Calculated properties

Within LAK, CeNiC2 in Amm2 (remark: in its own antiferromagnetic order) is found to have a magnetic moment per atom of 0.0 μB per atom.